Task: estimate the rSCAN result for Rh₂Au (space group #164).
Answer: density of states N(E) averaged over approximately EF ± 0.2 eV 1.314 states/eV per atom and average vF 3.582 10⁵ m/s

Q: What does HSE12 give for Ta₃Zr₃VBi₂ (space group #189)?
A: The density of states N(E) averaged over approximately EF ± 0.2 eV is 0.506 states/eV per atom.

Q: What does r2SCAN meta-GGA give for YNiCuZn (space group #160) (+2% uniaxial strain along [11-20], other dimensions held)?
A: The density of states N(E) averaged over approximately EF ± 0.2 eV is 0.545 states/eV per atom, the average vF is 5.378 10⁵ m/s, the energy difference ΔE with respect to the unstrained lattice is 3.370 meV per atom and the axial stress under uniaxial loading (tensile positive) is 3.200 GPa.

Task: estimate the mBEEF result for Mo₂Ni (space group #140).
Answer: density of states N(E) averaged over approximately EF ± 0.2 eV 1.000 states/eV per atom

Task: estimate the SOGGA result for CaAu₄Sb₂ (space group #166).
Answer: density of states N(E) averaged over approximately EF ± 0.2 eV 0.213 states/eV per atom

Q: What does r²SCAN+rVV10 give for NiZr4N5 (space group I4/m)?
A: The density of states N(E) averaged over approximately EF ± 0.2 eV is 0.292 states/eV per atom, the spin polarisation near the Fermi level is -22.97 % and the maximum local spin moment is 1.349 μ_B.

Q: What does r2SCAN meta-GGA give for TiPtNiGa (space group F-43m)?
A: The density of states N(E) averaged over approximately EF ± 0.2 eV is 0.771 states/eV per atom and the average vF is 3.053 10⁵ m/s.

Q: What does r2SCAN meta-GGA give for NbVF₆ (space group #225) (remark: not the ground state)?
A: The density of states N(E) averaged over approximately EF ± 0.2 eV is 0.868 states/eV per atom, the spin polarisation near the Fermi level is -96.05 % and the maximum local spin moment is 2.577 μ_B.

Q: What does DFT (PBEsol) give for PtB2SiO6 (space group R-3)?
A: The density of states N(E) averaged over approximately EF ± 0.2 eV is 0.950 states/eV per atom.

Q: What does vdW-DF2 give for ZrNi2Hg3 (space group P6/mmm)?
A: The density of states N(E) averaged over approximately EF ± 0.2 eV is 0.869 states/eV per atom.

Q: What does DFT (PBEsol) give for HfCr2TiN2 (space group Pm) (+0.75% shear strain between [100] and [010])?
A: The density of states N(E) averaged over approximately EF ± 0.2 eV is 0.687 states/eV per atom, the spin polarisation near the Fermi level is -10.70 %, the maximum local spin moment is 0.641 μ_B, the energy difference ΔE with respect to the unstrained lattice is 0.254 meV per atom and the shear stress τ is 0.965 GPa.

Task: estimate the r2SCAN meta-GGA result for V₅CuC₂ (space group #71) (on the lattice of V5AuC2).
Answer: density of states N(E) averaged over approximately EF ± 0.2 eV 0.635 states/eV per atom

Task: estimate the DFT-LDA result for FeAlSn (space group #107) (+2.25% biaxial strain in the (001) plane).
Answer: density of states N(E) averaged over approximately EF ± 0.2 eV 0.344 states/eV per atom, average vF 3.797 10⁵ m/s, spin polarisation near the Fermi level 16.54 %, maximum local spin moment 1.059 μ_B, magnetocrystalline anisotropy per atom (positive favours an easy axis over an easy plane) 0.031 meV per atom and volumetric magnetocrystalline anisotropy Kmc (positive for easy axis, negative for easy plane) 0.329 MJ/m³

Task: estimate the DFT (PBEsol) result for MoRh3Al2 (space group P4/mmm) (+1.5% uniaxial strain along [001], other dimensions held) (remark: doubtful: the average over energy may be far from the value at the Fermi level itself, and can even change the other way).
Answer: density of states N(E) averaged over approximately EF ± 0.2 eV 0.417 states/eV per atom

Q: What does SOGGA give for V₂Al (space group #140)?
A: The density of states N(E) averaged over approximately EF ± 0.2 eV is 0.920 states/eV per atom, the spin polarisation near the Fermi level is 1.94 %, the maximum local spin moment is 0.257 μ_B and the total energy with respect to the I4/mmm structure is 276.1 meV per atom.

Q: What does optPBE-vdW give for Ti₄CrS₄ (space group #87)?
A: The density of states N(E) averaged over approximately EF ± 0.2 eV is 0.518 states/eV per atom.

Task: estimate the DFT (PBEsol) result for PtZn₂Ag₂ (space group #8) (remark: doubtful: it relaxed to a cell whose proportions differ from the given one's by over 8%).
Answer: density of states N(E) averaged over approximately EF ± 0.2 eV 0.233 states/eV per atom

Task: estimate the DFT (PBEsol) result for Y₄PdAu₂Zn (space group #166) (-1% uniaxial strain along [11-20]).
Answer: density of states N(E) averaged over approximately EF ± 0.2 eV 0.608 states/eV per atom, energy difference ΔE with respect to the unstrained lattice 0.593 meV per atom and axial stress under uniaxial loading (tensile positive) -0.873 GPa

Task: estimate the r2SCAN meta-GGA result for GdNiGa₄Ge₂ (space group #166).
Answer: density of states N(E) averaged over approximately EF ± 0.2 eV 0.179 states/eV per atom, spin polarisation near the Fermi level 7.70 % and maximum local spin moment 6.802 μ_B

Task: estimate the DFT (PBEsol) result for RhNi₂Cu₂Al₅ (space group #99) (+1% biaxial strain in the (001) plane).
Answer: density of states N(E) averaged over approximately EF ± 0.2 eV 0.367 states/eV per atom and mean in-plane normal stress in the tension-positive convention 1.830 GPa

Q: What does HSEsol give for Re (space group #194)?
A: The density of states N(E) averaged over approximately EF ± 0.2 eV is 0.529 states/eV per atom and the average vF is 6.985 10⁵ m/s.

Q: What does WC give for TaCu₂ (space group #227) (+1.6% biaxial strain in the (110) plane)?
A: The density of states N(E) averaged over approximately EF ± 0.2 eV is 1.765 states/eV per atom.

Q: What does DFT-LDA give for B1 InP (-0.5% biaxial strain in the (001) plane)?
A: The density of states N(E) averaged over approximately EF ± 0.2 eV is 0.547 states/eV per atom and the average vF is 7.515 10⁵ m/s.

Task: estimate the HSE06 hybrid DFT result for Pd4AuCuSn4 (space group Pm).
Answer: density of states N(E) averaged over approximately EF ± 0.2 eV 0.259 states/eV per atom